| formula | space group | system | functional | mean nearest-neighbour (NN) spacing [Å] | shortest Ga–neighbor distance in the first coordination shell [Å] | longest Ga–X distance (X = first-shell neighbor) [Å] |
|---|---|---|---|---|---|---|
| rhombohedral Ga$_{5}$Al$_{2}$P$_{3}$Sb$_{4}$ | No. 160 | +3% (0001) biaxial strain, out-of-plane dimension fixed | r2SCAN meta-GGA | 2.518 | 2.391 | 2.680 |